Simulation summary

ordered TaSi$_{1.5}$Ge$_{0.5}$C$_{2}$ (I$\bar{4}$m2) by DFT-PBEsol -> density of states N(E) averaged over approximately E$_{F}$ ± 0.2 eV 0.550 states/eV per atom
SiGe (Fmmm), -1% biaxial strain in the (001) plane by r2SCANh -> computed VBM–CBM gap 0.4 eV [experimental value: Si0.5Ge0.5 (alloy, amorphous): optical gap 1.43 eV (film, hydrogenated a-Si,Ge:H, about 50 at.% Ge, magnetron sputtered, Tauc plot)]
Cd$_{4}$SnTe$_{5}$ (R$\bar{3}$m) by SOGGA -> atomic volume 27 Å³ per atom
Rh2CuSn (P4/mmm) by hybrid DFT (HSE06) -> computed VBM–CBM gap 0.0 eV
Na$_{4}$SiCN$_{4}$ (C2/m) by DFT (r2SCAN) -> static relative permittivity 8
ordered Cd$_{0.5}$Hg$_{0.25}$Zn$_{0.25}$Te (Cm) by PET-OMat-S (machine-learned potential) -> enthalpy of formation -0.4 eV atom⁻¹
Pb$_{5}$Si$_{2}$C (Cmm2) by hybrid DFT (HSE06) -> minimum optical phonon frequency ω$_{min}$ at the Γ point (imaginary modes negative) 10.52 cm^-1
Cr$_{8}$MgGa (P$\bar{1}$) by hybrid DFT (HSE06) -> atomic volume 12 Å³ per atom
GeHf$_{3}$C$_{3}$Sn (Amm2) by DFT-PBEsol -> minimum optical phonon frequency ω$_{min}$ at the Γ point (imaginary modes negative) 37.24 cm^-1
CaTaIr$_{2}$Al (I$\bar{4}$m2) by PET-OMat-S (machine-learned potential) -> atomic volume 20 Å³ per atom
LaAu$_{4}$ (I4/mmm) by DFT (r2SCAN) -> atomic volume 22 Å³ per atom
ordered Y$_{3}$Al$_{0.5}$Ga$_{0.5}$Se$_{2}$ (C2/m) by SCAN+rVV10 -> density of states N(E) averaged over approximately E$_{F}$ ± 0.4 eV 0.241 states/eV per atom